Calculated properties

crystal	space group	case	method	remark	electron effective mass [m₀]
Al1 Lu3 O6	Cmc2$_{1}$, No. 36	+1.2% biaxial strain in the (100) plane	DFT-r2SCAN	-	0.38
Ca1 Cu2 Ge1 Se4	I$\bar{4}$, No. 82	-	SOGGA	-	0.10
ordered Ba$_{0.5}$Sr$_{0.5}$HfO$_{3}$	P4/mmm, No. 123	-	DFT-r2SCAN	-	0.48
Ni2 O6 Sn1 Zr1	R3, No. 146	spins ferromagnetic	DFT-HSE06	-	0.43
ordered Cs$_{0.5}$K$_{0.5}$Te$_{0.5}$Se$_{0.5}$	P3m1, No. 156	-1.2% uniaxial strain along [11-20]	DFT (LDA)	-	0.25
Ga1 Ge1 K1 O4	C2, No. 5	-	DFT-r2SCAN	-	0.47
K4InBrCl4	Cm	+1.2% biaxial strain in the (001) plane	SOGGA	doubtful	0.65
Br4 Hg1 In1	P$\bar{1}$, No. 2	-	TASK	-	1.63